First-principles data

We ran r2SCAN+rVV10 on zirconium germanide (ZrGe3) in Cmcm and found that its magnetic moment per atom is 0.00 μB per atom. We ran r2SCAN+U on lithium nickel molybdenum oxide (Li2Ni2MoO5) in P-1 and found that its magnetic moment per atom is 0.20 μB per atom. We ran r²SCAN on TlBi in Fm-3m and found that its magnetic moment per atom is 0.00 μB per atom. We ran r2SCAN+D4 on H2SO4 (sulfuric acid) in C2/c and found that its magnetic moment per atom is 0.00 μB per atom. When HfSiSe (hafnium silicon selenide) in P4/nmm is calculated with r²SCAN, the magnetic moment per atom is 0.00 μB per atom. When potassium strontium protactinium oxide (KSr3PaO6) in R-3c is calculated with r²SCAN, the magnetic moment per atom is 0.00 μB per atom. When FeCoP5S in C2/m is calculated with r²SCAN, the magnetic moment per atom is 0.00 μB per atom. We ran r²SCAN on BiScNb2O8 in C2 and found that its magnetic moment per atom is 0.00 μB per atom. We ran r2SCAN+rVV10 on potassium magnesium oxide (K2Mg2O3) in P21/c and found that its magnetic moment per atom is 0.00 μB per atom. When K3AgTi2O6 in Amm2 is calculated with r²SCAN, the magnetic moment per atom is 0.00 μB per atom. When calcium yttrium carbide (CaYC) in R3m is calculated with r2SCAN+rVV10, the magnetic moment per atom is 0.00 μB per atom. When ZrSiSe (zirconium silicon selenide) in P4/nmm is calculated with r²SCAN, the magnetic moment per atom is 0.00 μB per atom.